Simulation summary

crystal & symmetry & system & method & remark & surface energy σ [J/m2] & lab value \\
\hline
wurtzite InN(10-10) surface & - & 6.1 Å film & CHGNet 0.3.0 (machine-learned potential) & - & 0.65 & - \\
PtSb2(10-10) surface & P-3m1 & 13.8 Å film & r2SCAN meta-GGA & doubtful: it includes the strain energy of another functional's geometry & 0.64 & - \\
NiPd(10-10) surface & R-3m & 4.6 Å film & DFT-LDA & doubtful: it includes the strain energy of another functional's geometry & 2.46 & - \\
K5Cl3Br2(11-20) surface & R-3m & 9.0 Å film & DFT (PBEsol) & - & 0.25 & - \\
Al3Cu(1 1 1) surface & Pm-3m & 6.8 Å film & DFT (PBE) & - & 0.75 & - \\
LaCuOSe & P4/nmm & (100) surface, 4.1 Å film & MACE-MPA-0 (machine-learned potential) & - & 0.55 & - \\
α-quartz SiO2(0001) surface & - & 9.1 Å film & PBE+D3(BJ) & - & 2.41 & SiO2 (quartz, P3121): mean surface energy 0.78 J/m² (powder) \\
Ga & Cmce & (001) surface, 13.4 Å film & rSCAN & doubtful: it includes the strain energy of another functional's geometry & 0.73 & Ga (Cmce): mean surface energy 0.767 J/m² (283 to 293 K) \\
LaSO(1 1 0) surface & Cmce & 8.0 Å film & SevenNet-0 (machine-learned potential) & - & 0.73 & - \\
NiPtGeSi(1 0 0) surface & P2_1 & 4.9 Å film & PET-OMat-S (machine-learned potential) & - & 0.63 & - \\
Al4GaAs3Sb2(11-20) surface & R3m & 8.3 Å film & MACE-MPA-0 (machine-learned potential) & - & 0.51 & - \\
Ti2Zr(11-20) surface & P-6m2 & 4.7 Å film & DFT (PBEsol) & - & 1.83 & - \\
MgAg3 & I4/mmm & (100) surface, 6.1 Å film & r2SCAN meta-GGA & doubtful: it includes the strain energy of another functional's geometry & 1.03 & - \\
PtCoOSe & R3m & (11-20) surface, 4.6 Å film & DFT (PBE) & doubtful: it includes the strain energy of another functional's geometry & 0.66 & - \\
SnHfO4(0 1 0) surface & Cmmm & 6.8 Å film & SevenNet-l3i5 (machine-learned potential) & - & 0.96 & - \\
HfC & P63/mmc & (0001) surface, 7.0 Å film & PET-MAD-S 1.6 (machine-learned potential) & - & 1.81 & HfC (phase not stated): mean surface energy 2.13 J/m² (1723 K, multiphase equilibrium) \\
dhcp Co & P63/mmc & (0001) surface, 13.9 Å film & DFT (PBEsol) & - & 2.57 & Co (Fm-3m): mean surface energy 1.95 J/m² (solid at melting point) \\
InGaNSb & R3m & (11-20) surface, 5.8 Å film & SevenNet-l3i5 (machine-learned potential) & - & 0.36 & - \\
GeSiO4(1 0 0) surface & Cmmm & 6.1 Å film & PBE+D3(BJ) & doubtful: it includes the strain energy of another functional's geometry & 1.30 & - \\
AgBiO2 & Pmc21 & (110) surface, 10.6 Å film & DFT (PBEsol) & doubtful: it includes the strain energy of another functional's geometry & 0.46 & - \\
V2RhCoGe2 & Pmn21 & (100) surface, 7.4 Å film & DFT (PBE) & doubtful: it includes the strain energy of another functional's geometry & 1.89 & - \\
Al2In3NAs4(0 1 0) surface & R3m & 4.0 Å film & PET-OMAD-S (machine-learned potential) & - & 0.46 & - \\
In6PN5(10-10) surface & P31m & 5.5 Å film & r2SCAN meta-GGA & - & 1.43 & - \\
galena (PbS) & Fm-3m & (110) surface, 12.7 Å film & DFT-LDA & doubtful: it includes the strain energy of another functional's geometry & 0.48 & - \\
Sn7S2Se5(1 0 0) surface & C2/m & 8.4 Å film & r2SCAN meta-GGA & doubtful: it includes the strain energy of another functional's geometry & 0.25 & - \\
PbYPSe(1 1 0) surface & P4/mmm & 8.9 Å film & DFT (PBE) & - & 0.38 & - \\
MoWC(1 0 0) surface & I-4m2 & 4.3 Å film & PET-MAD-S 1.6 (machine-learned potential) & - & 2.34 & - \\
Pt2CoFe(1 1 0) surface & Pmmm & 8.8 Å film & DFT (PBEsol) & doubtful: it includes the strain energy of another functional's geometry & 2.08 & - \\
Nb2TaC3(0 1 0) surface & Immm & 6.7 Å film & WC & doubtful: it includes the strain energy of another functional's geometry & 1.79 & - \\
VTiGe2Si2(1 1 0) surface & F222 & 6.3 Å film & DFT (PBE) & - & 1.53 & - \\
MoSi2-type PdZr2(1 0 0) surface & I4/mmm & 8.3 Å film & DFT-LDA & doubtful: it includes the strain energy of another functional's geometry & 2.23 & - \\
GaBAsSb(11-20) surface & R3m & 3.8 Å film & PBE+D3(BJ) & doubtful: it includes the strain energy of another functional's geometry & 0.80 & - \\